{"formula": "amorphous SiO2 with 4.1 OH per nm²", "case": "reaction [C5H13O2Si]* + Ru(PhEt)(Et-chd) → [C5H13O2Si]Ru(PhEt)* + Et-chd (Ru(PhEt)(Et-chd) = (1-ethyl-1,4-cyclohexadiene)(ethylbenzene)ruthenium) at a full inhibitor layer of trimethoxy(propyl)silane (bound by Si(nPr)(OMe)3 + H* → SiC5H13O2* + CH4O; 2.8 per nm²), 1.45 nm² cell", "xc": "rev-vdW-DF2//r2SCAN+rVV10", "remark": "not checked against measurements; crowded by its periodic images; from a constrained structure, not a true saddle; one patch of a glass that a learned potential made; the constraint may raise the top; the slab has a lower form; the true top may be higher", "activation barrier (from the adsorbed state) [eV]": 3.00}